Computed values

PET-OMAD-S (machine-learned potential) predicts that Al2Ga4AsSb5 [Cm, No. 8] has a volume of 27.7 Å³ per atom.
DFT (PBEsol) gives Zr2GaN [P63/mmc] a density of states within about 0.4 eV of the Fermi level of 0.354 states/eV per atom.
SCAN+rVV10 predicts that neutral antisite Ti on the vanadium sublattice (Ti_V) in TaTiVO6 [P4_2nm, No. 102] (supercell size: 36 atoms, reference: pure elements) (remark: doubtful: it includes the strain energy of another functional's geometry) has a formation energy of -1.63 eV.
HISS predicts that a neutral Mg-on-Cd antisite (site 2 of 5) in MgCd5HgTe7 [P1] (28-atom cell) has a computed widest gap near the Fermi level of 1.861 eV and a computed gap between filled and empty levels of 1.861 eV.
r2SCAN+SOC gives a neutral Zr vacancy (next to 6 N) in Zr8Ge2C3N3 [P-3m1] (48-atom cell, from the pure elements) a formation energy of 3.21 eV.
rVV10 gives an isolated sheet of V2NiSe6 [C2/m, No. 12] (1 monolayer) a work function of 5.26 eV.
DFT (PBEsol) predicts that the neutral Zr vacancy (V_Zr) (14-fold site) in In2MnZr6 [P-62m, No. 189] (27-atom supercell) has a density of states within about 0.4 eV of the Fermi level of 1.028 states/eV per atom.
DFT (PBEsol) predicts that the (110) surface of V5Cr4Ni [P4/mmm] (8.2 Å film) has a surface energy of 3.03 J/m².
PBEsol+DMFT gives ZrCrMo5P4 [Amm2] a computed band gap of 0.00 eV.
HSE06 hybrid DFT gives the neutral Mg vacancy (V_Mg) (site 1 of 2) in Y3Mg2 [P4/mmm, No. 123] (40-atom supercell, Y-rich conditions) (remark: doubtful: it includes the strain energy of another functional's geometry) a formation energy of 1.53 eV.
DFT (PBEsol) predicts that P substituting for N (P_N) in NiLaSiN [P4/nmm, No. 129] (1 in every 8 substituted) has a density of states within about 0.4 eV of the Fermi level of 0.477 states/eV per atom.
r2SCAN+D3(BJ)-ATM predicts that an isolated sheet of GaBNP [C2/m, No. 12] (1 monolayer) has an ionization energy of 5.53 eV.
BEEF-vdW gives Cu3Ag3O2 [P1] a formation energy of -0.14 eV per atom.
MGGAC gives the (1 0 0) face of Ni2LaSbN [Cmcm, No. 63] (thickness t = 5.6 Å) a work function of 4.16 eV.
DFT (PBEsol) predicts that Ni2SrF6 [P-31m, No. 162] (remark: without LO-TO splitting) has a highest zone-center phonon of 456 cm⁻¹.
HISS predicts that Cu3Si2 [R-3m, No. 166] has a computed band gap of 0.00 eV.